formula  symmetry  system  theory  remark  result
WHfS2Te2  P-6m2  neutral Hf vacancy, 24-atom cell  rev-vdW-DF2  doubtful  electronic DOS in a window of about ±0.4 eV centered on the Fermi energy 0.348 states/eV per atom
WC-type niobium(III) nitride  -  neutral C_i center, periodic cell with 36 atoms  rSCAN  -  electronic DOS in a window of about ±0.4 eV centered on the Fermi energy 0.138 states/eV per atom
AgAl3  Cmmm  -  DFT-PBEsol  -  electronic DOS in a window of about ±0.4 eV centered on the Fermi energy 0.358 states/eV per atom
A15 Nb3Ge  Pm-3n  -  DFT-r2SCAN  -  electronic DOS in a window of about ±0.4 eV centered on the Fermi energy 1.062 states/eV per atom
hexagonal VNbSe4  #187  Mo_Nb center, substituted fraction x = 1/4  DFT-PBE  -  electronic DOS in a window of about ±0.4 eV centered on the Fermi energy 0.520 states/eV per atom; spin polarisation near the Fermi level -16.13 %; net magnetic moment of the simulation cell (spin only) 3.575 Bohr magnetons; largest local magnetic moment (spin contribution) 1.135 Bohr magnetons
monoclinic copper dibromide (CuBr2)  #12  Al_Cu center, 8.33% Al-doped, under -0.8% (001) epitaxial strain  GFN1-xTB (tight binding)  doubtful: the average over energy may be far from the value at the Fermi level itself, and can even change the other way  electronic DOS in a window of about ±0.4 eV centered on the Fermi energy 0.867 states/eV per atom
tetragonal Zr2TiN3  #139  Bi_Zr center, substituted fraction x = 1/10  DFT-PBE  -  electronic DOS in a window of about ±0.4 eV centered on the Fermi energy 0.379 states/eV per atom
rhombohedral Ca3Si5Ge  #146  -  DFT-PBEsol  -  electronic DOS in a window of about ±0.4 eV centered on the Fermi energy 0.184 states/eV per atom
rhombohedral ordered Cd0.2Mg0.8Se0.2Te0.8  #166  -  DFT-r2SCAN  -  electronic DOS in a window of about ±0.4 eV centered on the Fermi energy 0.052 states/eV per atom
SnPtSe4  P-3m1  -  DFT (LDA)  -  electronic DOS in a window of about ±0.4 eV centered on the Fermi energy 0.155 states/eV per atom
Co2Pd  P-6m2  Au substituting for Pd, 25% Au  DFT-r2SCAN  -  electronic DOS in a window of about ±0.4 eV centered on the Fermi energy 0.804 states/eV per atom; spin polarisation near the Fermi level -68.34 %; net magnetic moment of the simulation cell (spin only) 16.39 Bohr magnetons; largest local magnetic moment (spin contribution) 2.188 Bohr magnetons
orthorhombic Ti2HfCN2  #44  neutral Vac_Ti center (site 2 of 2), periodic cell with 30 atoms  DFT-r2SCAN  -  electronic DOS in a window of about ±0.4 eV centered on the Fermi energy 0.268 states/eV per atom